formula & space group & theory & volume [Å³ per atom] \\
\hline
tetragonal Bi1 Co2 Hf2 Sn1 & P$\bar{4}$m2, No. 115 & r²SCAN & 19.1 \\
Li2BC5 & Cmcm & r²SCAN & 7.7 \\